Simulation summary

Q: What does r²SCAN give for HfSnSiGeO₈ (#8)?
A: The CBM effective mass is 0.42 m0.

Q: What does r²SCAN give for a neutral Se-on-Pd antisite in PdSe (P-3m1) (36-atom cell)?
A: The electronic DOS in a window of about ±0.4 eV centered on the Fermi energy is 0.531 states/eV per atom.

Q: What does PW91 give for zincblende AlP?
A: The mean atomic volume is 20.8 Å^3/atom.

Q: What does GGA-PBEsol give for a V_O (q = 0) center (site 1 of 4) in GeSi₃O₈ (#5) (relative to the pure elements, supercell of 24 atoms)?
A: The formation energy E_f is 4.95 eV.